DFT results

crystal & space group & theory & result & experiment \\
\hline
SrMnP2 & Cmme & r2SCAN & theoretical density 3.88 g cm⁻³; energy above the convex hull of competing phases 93 meV atom⁻¹; atomisation energy per atom 3.84 eV per atom & - \\
ordered Cs0.5Na1.5ThF6 & R3 & r2SCAN & theoretical density 5.04 g cm⁻³; atomisation energy per atom 5.28 eV per atom & - \\
SrNi3O6 & C2/m & r2SCAN & theoretical density 4.91 g cm⁻³; atomisation energy per atom 4.79 eV per atom & - \\
K2HfF6 & Cmcm & r2SCAN & theoretical density 4.80 g cm⁻³; energy above the convex hull of competing phases -11 meV atom⁻¹; atomisation energy per atom 5.19 eV per atom & K2HfF6 (C2/c): density 4.76 g/cm³ \\
NaScPt2Cd4 & P4/mmm & r2SCAN & theoretical density 10.18 g cm⁻³; atomisation energy per atom 2.99 eV per atom; electronic DOS g(E_F) 0.58 per eV per atom & - \\
Ca2Cu3O4Cl2 & I4/mmm & r2SCAN & theoretical density 3.87 g cm⁻³; energy above the convex hull of competing phases 42 meV atom⁻¹; atomisation energy per atom 4.44 eV per atom & - \\
LiCoF4 & P2_12_12 & r2SCAN+U & theoretical density 3.77 g cm⁻³; energy above the convex hull of competing phases 19 meV atom⁻¹ & - \\
TiMn2Pt3Sb3 & C222 & r2SCAN & theoretical density 10.17 g cm⁻³; energy above the convex hull of competing phases 0 meV atom⁻¹; atomisation energy per atom 4.69 eV per atom; electronic DOS g(E_F) 0.17 per eV per atom & - \\
RbTiI3 & P6_3/mmc & r2SCAN+rVV10 & theoretical density 4.52 g cm⁻³; energy above the convex hull of competing phases -4 meV atom⁻¹; atomisation energy per atom 3.26 eV per atom & - \\
Cu3Se2S6 & R-3 & r2SCAN+rVV10 & theoretical density 4.51 g cm⁻³; atomisation energy per atom 3.36 eV per atom; electronic DOS g(E_F) 0.698 per eV per atom & - \\
Na2AuP & Cmcm & r2SCAN+rVV10 & theoretical density 5.44 g cm⁻³; energy above the convex hull of competing phases -87 meV atom⁻¹; atomisation energy per atom 2.95 eV per atom & - \\
BaCa(CO3)2 & R-3 & r2SCAN & theoretical density 3.48 g cm⁻³; energy above the convex hull of competing phases 18 meV atom⁻¹; atomisation energy per atom 6.07 eV per atom & BaCa(CO3)2 (alstonite): density 3.71 g/cm³ \\
Ti3As2Se & P63/mmc & r2SCAN & theoretical density 5.81 g cm⁻³; energy above the convex hull of competing phases 39 meV atom⁻¹; atomisation energy per atom 4.82 eV per atom; electronic DOS g(E_F) 0.69 per eV per atom & - \\
FeVMoO7 & P2/m & PBE & theoretical density 1.57 g cm⁻³; energy above the convex hull of competing phases 67 meV atom⁻¹; atomisation energy per atom 5.71 eV per atom & - \\
ThMn2As2 & I4/mmm & r2SCAN & theoretical density 8.41 g cm⁻³; energy above the convex hull of competing phases 88 meV atom⁻¹; atomisation energy per atom 4.41 eV per atom; electronic DOS g(E_F) 0.37 per eV per atom & - \\
TiTa4SiC4 & P6_3mc & PBE & theoretical density 11.62 g cm⁻³; energy above the convex hull of competing phases 33 meV atom⁻¹; atomisation energy per atom 8.02 eV per atom; electronic DOS g(E_F) 0.44 per eV per atom & - \\
RuSe2 & P2_1/m & r2SCAN & theoretical density 6.68 g cm⁻³; energy above the convex hull of competing phases 110 meV atom⁻¹; atomisation energy per atom 4.20 eV per atom & RuSe2 (Pa-3): cohesive energy 4.59 eV per atom (heats of formation); RuSe2 (pyrite, Pa-3): density 8.25 g/cm³ \\
NaBiFe2O5 & P4/mmm & r2SCAN+U & theoretical density 6.12 g cm⁻³; energy above the convex hull of competing phases 56 meV atom⁻¹ & - \\
Cu2MnFeS4 & I-42m & r2SCAN & theoretical density 4.00 g cm⁻³; atomisation energy per atom 3.94 eV per atom; electronic DOS g(E_F) 0.554 per eV per atom & - \\
KMn3O6 & Cm & r2SCAN & theoretical density 3.56 g cm⁻³; atomisation energy per atom 4.77 eV per atom & - \\
VRu2Ir5 & Cmmm & PBE & theoretical density 17.82 g cm⁻³; energy above the convex hull of competing phases 93 meV atom⁻¹; atomisation energy per atom 7.13 eV per atom; electronic DOS g(E_F) 0.96 per eV per atom & - \\
Fe2O3 & P3121 & PBE & theoretical density 3.37 g cm⁻³; energy above the convex hull of competing phases 114 meV atom⁻¹; atomisation energy per atom 5.01 eV per atom & Fe2O3 (R-3c): cohesive energy 2403.8 kJ/mol, or 4.9827 eV per atom (atomization enthalpy from thermochemical formation enthalpies); Fe2O3 (rhombohedral, R-3c): density 5.2749 g/cm³ (300 K) \\
Fr2RbMnO4 & P21/m & r2SCAN+U & theoretical density 5.80 g cm⁻³; energy above the convex hull of competing phases -5 meV atom⁻¹ & - \\
WMoPt2 & Pmm2 & r2SCAN & theoretical density 18.31 g cm⁻³; atomisation energy per atom 6.54 eV per atom; electronic DOS g(E_F) 0.65 per eV per atom & - \\
SeAtI & Cm & r2SCAN+rVV10 & theoretical density 6.21 g cm⁻³ & - \\
TaFeB & P-62m & r2SCAN & theoretical density 12.49 g cm⁻³; atomisation energy per atom 6.84 eV per atom; electronic DOS g(E_F) 0.475 per eV per atom & - \\
Sn2OF5 & C2/m & PBE & theoretical density 4.78 g cm⁻³; energy above the convex hull of competing phases -18 meV atom⁻¹; atomisation energy per atom 4.17 eV per atom & - \\
Li8Sb2Se & I4/mmm & r2SCAN+rVV10 & theoretical density 3.25 g cm⁻³; energy above the convex hull of competing phases 25 meV atom⁻¹; atomisation energy per atom 2.83 eV per atom & - \\
Zr10Pb3Bi5 & P-62m & r2SCAN & theoretical density 10.06 g cm⁻³; energy above the convex hull of competing phases 21 meV atom⁻¹; atomisation energy per atom 4.68 eV per atom; electronic DOS g(E_F) 0.54 per eV per atom & - \\
Ac2MnFeO6 & I4/m & r2SCAN+U & theoretical density 8.66 g cm⁻³; energy above the convex hull of competing phases 24 meV atom⁻¹ & - \\
CsBrCl & I4/mmm & r2SCAN+rVV10 & theoretical density 3.46 g cm⁻³; energy above the convex hull of competing phases 20 meV atom⁻¹; atomisation energy per atom 2.76 eV per atom & - \\
hexagonal GdPdAl & - & PBE & theoretical density 7.86 g cm⁻³; energy above the convex hull of competing phases 9 meV atom⁻¹; atomisation energy per atom 4.46 eV per atom; electronic DOS g(E_F) 0.73 per eV per atom & - \\